Simulation summary

| formula | symmetry | method | atomic volume [Å3/atom] |
|---|---|---|---|
| Rh-Zn-Sn compound Rh2ZnSn4 | R-3m | r²SCAN+D3(BJ)-ATM | 20.5 |